LAK on r2SCAN geometries run on indium zinc oxide (amorphous, 1 In per 3 Zn), O atom (bonded to 2 In and 2 Zn; 2.89 Å from the defect) at an O vacancy (charge 0; the missing O was bonded to 1 In and 3 Zn; nearest metals Zn at 1.7 Å, Zn at 1.8 Å, In at 2.0 Å, Zn at 2.4 Å and In at 3.3 Å) (remark: such values missed their lab check; a learned potential made the glass) finished: quadrupole coupling C_Q of ¹⁷O = -1.61 MHz